DFT results

With rev-vdW-DF2, we obtain for At6 C3 In2 Lu4 (C2/m) an energy of mixing from Lu2CAt2 and In2CAt2 in the P-3m1 structure of -6.200 meV/atom.

With SCAN+rVV10, we obtain for At6 C3 In4 Lu2 (C2/m) (remark: doubtful: it includes the strain energy of another functional's geometry) an energy of mixing from Lu2CAt2 and In2CAt2 in the P-3m1 structure of -8.966 meV/atom.